First-principles data

Formula  System  Functional  Remark  Result
ionizing electron–GeCl2(OH)2 collision producing GeCl2(OH) + OH⁺ + 2e in the gas phase  -  r2SCAN-D4//ωB97X-D3(BJ)  not checked against measurements  thermochemical threshold energy at 0 K 17.05 eV
bare TiN(100) surface  MoCl5 adsorbed on a full inhibitor layer of trimethoxy(phenyl)silane (bound by SiPh(OMe)3 → SiC8H11O2* + CH3O*; 1.1 per nm²), less one molecule per cell,, surface cell area 1.78 nm²  transition-state theory on rev-vdW-DF2//r2SCAN+rVV10  not checked against measurements; with estimated vibrations  Arrhenius activation energy of molecular desorption (400 °C) 6.13 eV; log10 of the rate constant of molecular desorption in s⁻¹ (250 °C) -39.8; log10 of the rate constant of molecular desorption in s⁻¹ (400 °C) -26.6; log10 of the rate constant of molecular desorption in s⁻¹ (550 °C) -18.3
N2 adsorbed on Co(0001)  -  rev-vdW-DF2  this method missed its lab check on binding energies  harmonic free energy of adsorption at 10 Pa (200 °C) 0.51 eV; harmonic free energy of adsorption at 10 Pa (300 °C) 0.73 eV; harmonic free energy of adsorption at 10 Pa (400 °C) 0.95 eV
the gas-phase dissociation Mo(MeCp)(CO)(NO) → Mo(MeCp)(CO) + NO  -  B2GP-PLYP-D3(BJ)//ωB97X-D3(BJ)  not checked against measurements; a ground state's spin is unsure; spin-contaminated  bond dissociation energy at 0 K 3.93 eV